Calculated properties

compound & system & functional & remark & result \\
\hline
a proton bound to O at the 180° domain wall on (21-30) in wurtzite ZnO & an IDB* with a kink every 2½ cells, whose step moves those kinks, charge +1, one defect per 89 Å² of wall & HSE06 on r2SCAN+rVV10 geometries & not checked against measurements; the defect partly reverses its neighbours; uncorrected for its images' field, which can attract the wall & binding energy between defect and domain wall, E$_{b}$ > 0 for attraction 0.330 eV; absolute difference in defect energy between the two domains 0.001 eV \\
tetragonal ZrH$_{2}$ & - & r2SCAN + Boltzmann transport with electron-phonon scattering & this method missed its lab check & phonon-limited electrical resistivity along a at 295 K 14.9 μΩ cm; ρ$_{c}$(295 K), phonon-limited 14.7 μΩ cm; resistivity due to phonon scattering at T = 295 K (1/σ$_{avg}$, with σ averaged over directions) 14.9 μΩ cm; phonon-limited electron mean free path at 295 K, calculated as ρλ divided by the phonon-limited resistivity 13.0 nm \\
bare (111)-oriented iridium surface & surface Ir atom (bonded to 9 Ir, and to C of the adsorbate; 0.1 Å above the adsorbate-free surface's top heavy atom) beside intact adsorbed hexafluoroacetylacetone (enol), θ = 0.98 nm⁻² & r2SCAN+rVV10 & - & shortest Ir–Ir bond 2.69 Å; longest Ir–Ir bond length 2.80 Å; Ir–C bond length to the adsorbate 2.15 Å \\
Sc-for-Al substitution at the (21$\bar{3}$0) 180° domain wall of wurtzite-structure AlN & IDB* with kinks every 2½ cells, wall stepping by motion of these kinks, -2% biaxial strain perpendicular to the polar axis, charge state 0, one defect per 81 Å² of wall area & PBEsol on r2SCAN+rVV10 geometries & not checked against measurements & binding energy between defect and domain wall, E$_{b}$ > 0 for attraction 0.030 eV; absolute difference in defect energy between the two domains 0.000 eV \\
Mo((CH$_{3}$)$_{3}$CN)2(N(CH$_{3}$)$_{2}$)2/purge/O$_{2}$/purge sequence for thermal ALD of Mo on Mo(111) & doses: 10 Pa for 2 s then 100 Pa for 10 s, with 5 s purges & a mean-field microkinetic model on RPBE//rev-vdW-DF2 (worse than guessing on published processes) & this model missed its lab check; the model has no sink for the precursor's carbon, so any that stays limits growth; saturation is unsure, as dense layers rebuild the surface; no growth of Mo, with solid Mo4O11 favoured; that may be false, as this functional puts deposition too far uphill & net areal density of Mo atoms added per cycle at 100 °C 0.00 atoms/nm²; net areal density of Mo atoms added per cycle at 200 °C 0.00 atoms/nm²; net areal density of Mo atoms added per cycle at 300 °C 0.00 atoms/nm²; net areal density of Mo atoms added per cycle at 400 °C 0.00 atoms/nm² \\
(Dy, H) co-doped anatase TiO$_{2}$ (1 Dy_Ti + 1 H_i in 8 f.u.) & most stable arrangement identified, cell fully relaxed at 0 GPa & DFT (PBEsol) & the same calculation in r2SCAN+rVV10 missed its lab check; these methods wrongly put other TiO2 phases below rutile & total-energy difference (this phase minus rutile) -48.0 meV per formula unit \\
H-transfer step from adsorbed CH$_{3}$C(CH)(CH$_{3}$)NH$_{2}$ to the Ru(0001) surface, CH$_{3}$C(CH)(CH$_{3}$)NH$_{2}$* → CH$_{3}$C(C)(CH$_{3}$)NH$_{2}$* + H* & - & harmonic transition-state theory on optB88-vdW//rev-vdW-DF2 & the same calculation in rev-vdW-DF2 missed its lab check on barriers & log₁₀ of the forward rate constant k$_{f}$ (s⁻¹) at 200 °C 11.0; log₁₀ of the forward rate constant k$_{f}$ (s⁻¹) at 300 °C 11.4; log₁₀ of the forward rate constant k$_{f}$ (s⁻¹) at 400 °C 11.7; log10 of the backward rate constant in site⁻¹ s⁻¹ at 300 °C and unit coverages 6.4 \\
La-doped wurtzite Al$_{0.67}$Sc$_{0.33}$N with La on 16.7% of cation sites & (0001) film, equibiaxial strain 0%, one SQS realization, cell contents Al$_{24}$Sc$_{16}$La$_{8}$N$_{48}$ & r2SCAN+rVV10 & - & theoretical density 4.179 g cm⁻³; effective polar optical phonon frequency in the plane normal to c 466 cm-1; effective polar phonon frequency along the c axis 408 cm-1 \\